First-principles data

formula & space group & functional & result \\
\hline
cubic Ba₂PaIrO₆ & Fm3̄m & r²SCAN + spin-orbit coupling & SOC-induced valence-band spin splitting 0.00 meV; VB spin-splitting coefficient α 0.00 eV Å; conduction-band spin splitting Δc 0.00 meV; conduction-band spin-splitting coefficient α 0.00 eV Å \\
monoclinic RbAuSe₂S & C2/c & r²SCAN + spin-orbit coupling & SOC-induced valence-band spin splitting 0.00 meV; VB spin-splitting coefficient α 0.00 eV Å; conduction-band spin splitting Δc 0.00 meV; conduction-band spin-splitting coefficient α 0.00 eV Å \\
TlLaSiS4 & P21 & r²SCAN + spin-orbit coupling & SOC-induced valence-band spin splitting 18 meV; VB spin-splitting coefficient α 0.14 eV Å; conduction-band spin splitting Δc 0.00 meV; conduction-band spin-splitting coefficient α 0.07 eV Å \\
trigonal Y₂H₂Br₃Cl & P3m1 & r²SCAN + spin-orbit coupling & SOC-induced valence-band spin splitting 15 meV; VB spin-splitting coefficient α 0.12 eV Å; conduction-band spin splitting Δc 5 meV \\
hexagonal Ba₂Mg₂CuP₃ & P6₃/mmc & r²SCAN + spin-orbit coupling & SOC-induced valence-band spin splitting 0.00 meV; VB spin-splitting coefficient α 0.00 eV Å; conduction-band spin splitting Δc 0.00 meV; conduction-band spin-splitting coefficient α 0.00 eV Å \\
rutile ZnF₂ & P4₂/mnm & r²SCAN + spin-orbit coupling & SOC-induced valence-band spin splitting 0.00 meV; VB spin-splitting coefficient α 0.00 eV Å; conduction-band spin splitting Δc 0.00 meV; conduction-band spin-splitting coefficient α 0.00 eV Å \\
InGaF4 & C2/c & r²SCAN + spin-orbit coupling & SOC-induced valence-band spin splitting 0.00 meV; VB spin-splitting coefficient α 0.00 eV Å; conduction-band spin splitting Δc 0.00 meV; conduction-band spin-splitting coefficient α 0.00 eV Å \\
K2Zn2(SO4)3 & P213 & r²SCAN + spin-orbit coupling & SOC-induced valence-band spin splitting 4 meV; conduction-band spin splitting Δc 0.00 meV \\
orthorhombic Bi₂OS₂ & Cmc2₁ & r²SCAN + spin-orbit coupling & SOC-induced valence-band spin splitting 6 meV; conduction-band spin splitting Δc 650 meV; conduction-band spin-splitting coefficient α 2.8 eV Å \\
triclinic C₁₃H₁₁Br₂NO₃S₂ & P1̄ & r²SCAN + spin-orbit coupling & SOC-induced valence-band spin splitting 0.00 meV; VB spin-splitting coefficient α 0.00 eV Å; conduction-band spin splitting Δc 0.00 meV; conduction-band spin-splitting coefficient α 0.00 eV Å \\
monoclinic W₂O₃(PO₄)₂ & P2₁/m & r²SCAN + spin-orbit coupling & SOC-induced valence-band spin splitting 0.00 meV; VB spin-splitting coefficient α 0.00 eV Å; conduction-band spin splitting Δc 0.00 meV; conduction-band spin-splitting coefficient α 0.00 eV Å \\
NbRhSn & F-43m & r²SCAN + spin-orbit coupling & SOC-induced valence-band spin splitting 64 meV; conduction-band spin splitting Δc 0.00 meV \\